Calculated properties

| formula | case | functional | remark | result |
|---|---|---|---|---|
| reaction of IrH(CO)$_{4}$ with SiH$_{4}$ to form Ir(SiH$_{3}$)(CO)$_{4}$ and H$_{2}$ in the gas phase | - | PBE0-D3(BJ)//ωB97X-D3(BJ) | not checked against measurements | ΔH$_{r}$(T = 298 K) -27.2 kJ/mol |
| oxidative addition CuCl(g) + HCl(g) → CuHCl2(g) | - | r²SCAN-D4//ωB97X-D3(BJ) | the same calculation in ωB97M-V missed its lab check on transition metals' reaction enthalpies; a species has a lower, rearranged form; a species is a high-lying triplet, not what would really form | ΔH$_{r}$(T = 298 K) 88.3 kJ/mol |
| gas-phase reaction Ru(EtCp)2 + H2 → Ru(EtCp)H + EtCpH | - | r²SCAN-D4//PBE0-D3(BJ) | not checked against measurements | 298 K reaction enthalpy 353.2 kJ/mol |
| the gas-phase silylation ZrCl4 + SiH2Cl2 → Zr(SiHCl2)Cl3 + HCl | - | PBE0-D3(BJ)//ωB97X-D3(BJ) | not checked against measurements | ΔH$_{r}$(T = 298 K) 180.3 kJ/mol |
| gas-phase reaction Zr(OMe)3(OtBu) → Zr(OH)(OMe)3 + Me2C=CH2 | - | PBE0-D3(BJ) | not checked against measurements | 298 K reaction enthalpy 77.2 kJ/mol; entropy of reaction at 298 K and 1 bar 196 J/(mol K) |
| the gas-phase reaction Al(CH3CH(CH2)CH3)Cl2 → AlCl2 + CH3CH(CH2)CH3 | - | PBE0-D3(BJ) | not checked against measurements | ΔH$_{r}$(T = 298 K) 319.3 kJ/mol; entropy of reaction at 298 K and 1 bar 180 J/(mol K) |
| the gas-phase ligand exchange Si(OCH3)4 + BH3 → SiH(OCH3)3 + BH2OCH3 | - | PW6B95-D3(BJ)//ωB97X-D3(BJ) | not checked against measurements | ΔH$_{r}$(T = 298 K) -40.3 kJ/mol |
| gas-phase reaction InMe2(vinyl) → InHMe2 + C2H2 | - | CCSD(T)//PBE0-D3(BJ) | not checked against measurements | 298 K reaction enthalpy 155.7 kJ/mol |
| the gas-phase reaction SiBr2(CH3)2 → SiBr(CH3)2 + Br | - | ωB97M(2)//PBE0-D3(BJ) | not checked against measurements | ΔH$_{r}$(T = 298 K) 407.7 kJ/mol |
| gas-phase oxidative addition of CH$_{3}$CH$_{2}$I to Co(CO)$_{3}$ to form Co(C$_{2}$H$_{5}$)I(CO)$_{3}$ | - | r²SCAN-D4//ωB97X-D3(BJ) | the same calculation in ωB97M-V missed its lab check on transition metals' reaction enthalpies; the path may end in a higher isomer of the product | ΔH$_{r}$(T = 298 K) -88.7 kJ/mol |
| ligand redistribution SiHCl$_{3}$(g) + Al(C$_{2}$H$_{5}$)$_{3}$(g) → SiCl$_{3}$CH$_{2}$CH$_{3}$(g) + AlH(C$_{2}$H$_{5}$)$_{2}$(g) | - | PW6B95-D3(BJ)//ωB97X-D3(BJ) | not checked against measurements | ΔH$_{r}$(T = 298 K) -27.7 kJ/mol |
| gas-phase reaction AlH(CH3)Cl → AlH(CH3) + Cl | - | ωB97M(2)//PBE0-D3(BJ) | not checked against measurements | ΔH$_{r}$(T = 298 K) 508.8 kJ/mol |
| the gas-phase reaction Sn(iPr)(NMe2)3 → SnH(NMe2)3 + propene | - | r²SCAN-D4//PBE0-D3(BJ) | not checked against measurements | 298 K reaction enthalpy 102.0 kJ/mol |
| gas-phase ligand exchange between RuF5 and Al(CH3)3 to form Ru(CH3)F4 and Al(CH3)2F | - | r²SCAN-D4//ωB97X-D3(BJ) | not checked against measurements | ΔH$_{r}$(T = 298 K) -272.4 kJ/mol |
| gas-phase reaction La(OEt)3 + H2O → La(OH)(OEt)2 + EtOH | - | CCSD(T)//PBE0-D3(BJ) | not checked against measurements | 298 K reaction enthalpy 8.9 kJ/mol |
| ligand redistribution WOF$_{4}$(g) + Zn(C$_{2}$H$_{5}$)$_{2}$(g) → WO(C$_{2}$H$_{5}$)F$_{3}$(g) + Zn(C$_{2}$H$_{5}$)F(g) | - | CCSD(T)//ωB97X-D3(BJ) | not checked against measurements | ΔH$_{r}$(T = 298 K) 13.0 kJ/mol |
| the gas-phase reaction Hf(CH3O)(MeCp)2(CH3) + SiH3NHSiH3 → Hf(N(SiH3)2)(CH3O)(MeCp)(CH3) + MeCpH | second reactant: a molecular model of an imide bridge; surface modeled: silicon nitride; MeCpH: 1-methylcyclopentadiene | PW6B95-D3(BJ)//ωB97X-D3(BJ) | not checked against measurements | ΔH$_{r}$(T = 298 K) 48.5 kJ/mol |
| reaction of MoO$_{2}$Cl$_{2}$ with Si$_{2}$Cl$_{6}$ to form MoO$_{2}$(SiCl$_{3}$)Cl and SiCl$_{4}$ in the gas phase | - | CCSD(T)//ωB97X-D3(BJ) | not checked against measurements; a species has a lower, rearranged form | ΔH$_{r}$(T = 298 K) 23.8 kJ/mol |
| MoO$_{2}$F$_{2}$ + CH$_{3}$ → MoO$_{2}$F + CH$_{3}$F (abstraction, gas phase) | - | PW6B95-D3(BJ)//ωB97X-D3(BJ) | the same calculation in ωB97M-V missed its lab check on transition metals' reaction enthalpies | ΔH$_{r}$(T = 298 K) 76.2 kJ/mol |
| gas-phase reaction Al(CH3)ClI → AlCl + CH3I | - | RPBE//PBE0-D3(BJ) | not checked against measurements | ΔH$_{r}$(T = 298 K) 229.2 kJ/mol |
| gas-phase reaction Nb(CH3O)5 → Nb(CH3O)4 + CH3O | - | CCSD(T)//PBE0-D3(BJ) | not checked against measurements | ΔH$_{r}$(T = 298 K) 388.0 kJ/mol |
| gas-phase reaction SiCl3N(CH3)2 → SiCl3N(CH2)(CH3) + H | - | ωB97M(2)//PBE0-D3(BJ) | not checked against measurements | ΔH$_{r}$(T = 298 K) 393.6 kJ/mol |
| reaction RhCl3(g) + Si2H6(g) → Rh(SiH3)Cl2(g) + SiH3Cl(g) | - | ωB97M-V//ωB97X-D3(BJ) | not checked against measurements; a ground state's spin is unsure | ΔH$_{r}$(T = 298 K) -189.8 kJ/mol; free enthalpy of reaction Δ$_{r}$G at 100 °C and 1 bar -196.2 kJ/mol; free enthalpy of reaction Δ$_{r}$G at 200 °C and 1 bar -197.7 kJ/mol; free enthalpy of reaction Δ$_{r}$G at 300 °C and 1 bar -199.0 kJ/mol; free enthalpy of reaction Δ$_{r}$G at 400 °C and 1 bar -200.3 kJ/mol |
| gas-phase reaction Al(CH3CH2CH2CH2)(CH3)2 → Al(C2H5)(CH3)2 + C2H4 | - | ωB97M-V//PBE0-D3(BJ) | not checked against measurements | ΔH$_{r}$(T = 298 K) 106.3 kJ/mol |